Calculated properties

NbSn5 (space group Pmma), Nb-site vanadium, 1 in 4 | DFT (r2SCAN) | mean density of states in a window of roughly ±0.4 eV centred on EF: 0.470 states/eV per atom
La3CrO (space group Pm-3m) | DFT (r2SCAN) | mean density of states in a window of roughly ±0.4 eV centred on EF: 0.939 states/eV per atom | degree of spin polarisation around EF: 5.37 % | Voigt–Reuss–Hill shear modulus: 23.16 GPa | modulus of elasticity (Hill average): 61.60 GPa | C11: 95.23 GPa | C12: 42.80 GPa
Mg4PdBi (space group C2/c), neutral Bi_Mg (4-fold site), 24-atom cell | HISS | mean density of states in a window of roughly ±0.4 eV centred on EF: 0.271 states/eV per atom
Hf3Ti7Ga3Sb3 (space group P-62m) | hybrid DFT (HSE06) | mean density of states in a window of roughly ±0.4 eV centred on EF: 0.449 states/eV per atom
V2W5Mo5 (space group C2/m) | DFT-PBEsol | mean density of states in a window of roughly ±0.4 eV centred on EF: 0.500 states/eV per atom
Sc5Pd2Au (space group I4/mcm), Hf_Sc (12-fold site), 1 in 20 | DFT-PBEsol | mean density of states in a window of roughly ±0.4 eV centred on EF: 1.153 states/eV per atom
Ca2Ni2GaC (space group Immm), neutral Ca_i, 24-atom cell | mBEEF | mean density of states in a window of roughly ±0.4 eV centred on EF: 0.415 states/eV per atom
RuFe2Al3 (space group P4/mmm) | DFT (r2SCAN) | mean density of states in a window of roughly ±0.4 eV centred on EF: 0.608 states/eV per atom | degree of spin polarisation around EF: -53.59 % | maximum local spin moment: 2.191 μ_B
Ni2AgAl3 (space group P3m1) | mBEEF | mean density of states in a window of roughly ±0.4 eV centred on EF: 0.463 states/eV per atom
W2C (space group Pbcn), Cr substituting for W, 1 in 16 | DFT-PBEsol | mean density of states in a window of roughly ±0.4 eV centred on EF: 0.516 states/eV per atom
GeSi3C3Sn (space group Pm), Bi_Sn, 1 in 4 | PBEsol+D3(BJ) | mean density of states in a window of roughly ±0.4 eV centred on EF: 0.093 states/eV per atom
La2Ni3Ga2 (space group P2_1/m), neutral Ni_Ga, 28-atom cell | optPBE-vdW | mean density of states in a window of roughly ±0.4 eV centred on EF: 0.698 states/eV per atom
Hf3Zr2C4N (space group R-3m), neutral V_Hf (site 1 of 2), 30-atom cell | r2SCAN+D3(BJ)-ATM+SOC (remark: doubtful: the cell's symmetry or starting geometry may have kept it from a lower structure) | mean density of states in a window of roughly ±0.4 eV centred on EF: 0.243 states/eV per atom
Pt2NiCu5 (space group Pbam), neutral Ni_Cu (site 3 of 3), 32-atom cell | DFT (r2SCAN) | mean density of states in a window of roughly ±0.4 eV centred on EF: 0.780 states/eV per atom
Pd4GeSi3 (space group Pm), Sn substituting for Si (site 3 of 3), 1 in 12 | hybrid DFT (HSE06) | mean density of states in a window of roughly ±0.4 eV centred on EF: 0.226 states/eV per atom
Ti2Ir6B (space group Fm-3m), Sc substituting for Ti, 1 in 8 | DFT-PBEsol | mean density of states in a window of roughly ±0.4 eV centred on EF: 0.350 states/eV per atom